crystal  space group  case  theory  remark  result
monoclinic HfO2  P21/c  S replacing O (S_{O}), oxygen site having 3 hafnium neighbours, mean distance 2.08 Å, excess of spin-up over spin-down worth 0 μB at charge +8 and 1 μB at charge +7  HISS  it has rearranged away from the named sites; the same atoms are lower as another defect; one charge is never the lowest (negative U); an unsure charge correction  mass-weighted displacement ΔQ between the charge states (+8/+7) 5.71 amu^½ Å; largest displacement of an atom between the charge states (+8/+7) 0.71 Å
beta-Si3N4  P63/m  Pt on Si's site, net spin 0 μB at charge -2 and 1 μB at charge -3  HSE  the spin is unsure  mass-weighted displacement ΔQ between the charge states (-2/-3) 4.46 amu^½ Å; largest displacement of an atom between the charge states (-2/-3) 0.59 Å